[DFT (r2SCAN)] Ba2SrPbO5 in P-42m (remark: doubtful: the cell and its end members may not have kept one structure): ΔH_mix relative to Ba₃PbO₅ (P-43m) and Sr₃PbO₅ (P-43m) = 1.113 meV per atom